Computed values

When Ag2TaNbO6 (R3, No. 146) is calculated with MACE-MPA-0 (machine-learned potential), the modulus of rigidity (Hill average) is 39.04 GPa, the Young's modulus (Voigt–Reuss–Hill average) is 105.9 GPa, the C11 is 201.8 GPa, the C12 is 103.2 GPa, the C13 is 82.62 GPa and the C33 is 176.9 GPa.
When Pd3RuGe2Si2 (Pm) is calculated with MACE-MPA-0 (machine-learned potential), the modulus of rigidity (Hill average) is 58.08 GPa and the Young's modulus (Voigt–Reuss–Hill average) is 152.7 GPa.
When K4CdAs2 (R-3m, No. 166) (in the K4ZnAs2 lattice) is calculated with PET-MAD-S 1.6 (machine-learned potential), the modulus of rigidity (Hill average) is 5.47 GPa, the Young's modulus (Voigt–Reuss–Hill average) is 15.05 GPa, the C11 is 33.72 GPa, the C12 is 13.71 GPa, the C13 is 11.16 GPa and the C33 is 41.85 GPa.
We ran GFN1-xTB (tight binding) on In5P4Sb (I-4, No. 82) and found that its modulus of rigidity (Hill average) is 20.35 GPa, its Young's modulus (Voigt–Reuss–Hill average) is 55.15 GPa, its C11 is 85.49 GPa, its C12 is 49.30 GPa, its C13 is 54.22 GPa and its C33 is 82.88 GPa.
We ran PET-OMAD-S (machine-learned potential) on TaNbC (P3m1, No. 156) and found that its modulus of rigidity (Hill average) is 91.03 GPa, its Young's modulus (Voigt–Reuss–Hill average) is 238.5 GPa, its C11 is 384.7 GPa, its C12 is 107.4 GPa, its C13 is 131.2 GPa and its C33 is 372.8 GPa.
When CdZn4S5 (R3m, No. 160) is calculated with Stillinger-Weber (force field), the modulus of rigidity (Hill average) is 29.25 GPa, the Young's modulus (Voigt–Reuss–Hill average) is 78.17 GPa, the C11 is 121.3 GPa, the C12 is 56.46 GPa, the C13 is 58.26 GPa and the C33 is 126.6 GPa.
We ran DFT (PBEsol) on InF3 (Pm-3m, No. 221) (in the ScF3 lattice) and found that its modulus of rigidity (Hill average) is 36.55 GPa, its Young's modulus (Voigt–Reuss–Hill average) is 100.8 GPa, its C11 is 333.1 GPa, its C12 is 42.15 GPa and its C44 is 6.72 GPa.
We ran r2SCAN meta-GGA on SiGe (I-4m2, No. 119) and found that its modulus of rigidity (Hill average) is 62.77 GPa, its Young's modulus (Voigt–Reuss–Hill average) is 151.5 GPa, its C11 is 179.2 GPa, its C12 is 25.85 GPa and its C13 is 54.23 GPa.
We ran SevenNet-l3i5 (machine-learned potential) on NiCoB2 (Pmn2_1, No. 31) and found that its modulus of rigidity (Hill average) is 86.42 GPa and its Young's modulus (Voigt–Reuss–Hill average) is 235.9 GPa.
We ran PET-MAD-S 1.6 (machine-learned potential) on InGa2PBi2 (I-4m2) and found that its modulus of rigidity (Hill average) is 22.31 GPa, its Young's modulus (Voigt–Reuss–Hill average) is 57.51 GPa, its C11 is 73.92 GPa, its C12 is 27.32 GPa, its C13 is 34.73 GPa and its C33 is 66.99 GPa.
We ran PET-OMat-S (machine-learned potential) on SnGe2Si3N8 (C2/m, No. 12) and found that its modulus of rigidity (Hill average) is 184.7 GPa and its Young's modulus (Voigt–Reuss–Hill average) is 437.2 GPa.
When SrAgFeO3 (P2/m, No. 10) is calculated with SevenNet-0 (machine-learned potential), the modulus of rigidity (Hill average) is 19.21 GPa and the Young's modulus (Voigt–Reuss–Hill average) is 52.33 GPa.
We ran MACE-MPA-0 (machine-learned potential) on Hf2IrNi (P4/mmm) and found that its modulus of rigidity (Hill average) is 28.93 GPa, its Young's modulus (Voigt–Reuss–Hill average) is 81.87 GPa, its C11 is 173.1 GPa, its C12 is 146.6 GPa, its C13 is 155.4 GPa and its C33 is 188.8 GPa.
When Hf2CrN3 (I4/mmm) is calculated with PET-OMat-S (machine-learned potential), the modulus of rigidity (Hill average) is 130.6 GPa, the Young's modulus (Voigt–Reuss–Hill average) is 331.0 GPa, the C11 is 441.1 GPa, the C12 is 160.7 GPa, the C13 is 132.3 GPa and the C33 is 409.7 GPa.
We ran PET-OMat-S (machine-learned potential) on Hg3S2Se (P3m1, No. 156) (at 3 gigapascals) and found that its modulus of rigidity (Hill average) is 15.44 GPa, its Young's modulus (Voigt–Reuss–Hill average) is 42.69 GPa, its C11 is 87.54 GPa, its C12 is 48.80 GPa, its C13 is 44.70 GPa and its C33 is 93.09 GPa.
When GaAlP2 (P3m1, No. 156) is calculated with DFT-LDA, the modulus of rigidity (Hill average) is 48.50 GPa, the Young's modulus (Voigt–Reuss–Hill average) is 123.6 GPa, the C11 is 162.9 GPa, the C12 is 62.49 GPa and the C13 is 45.72 GPa.